First-principles data

When Mg3Zn2CdSe3Te3 (Cm) is calculated with DFT-PBEsol, the E_form is -0.8 eV atom⁻¹.
When tetragonal MgHf3N4 (I4/mmm, No. 139) (+1.5% axial strain in the [001] direction) is calculated with DFT-r2SCAN, the volume per atom is 11 Å³/atom.